[r²SCAN, from the Fermi surface] orthorhombic Pt5ZnAl2 (space group Cmmm): mean plasma energy ħω_p = 3.06 eV